Calculated properties

[r2SCAN] trigonal Hf3B2N [P-3m1], -2.4% uniaxial deformation along [0001]: cell volume per atom = 13 Å^3/atom